Computed values

RuAl2 (001) covered by GaAs (111)B; r2SCAN+rVV10; ideal work of separation (W_sep) 1.88 J/m²; minimum distance across the interface d_min 2.54 Å; interface dipole (ID) 0.75 eV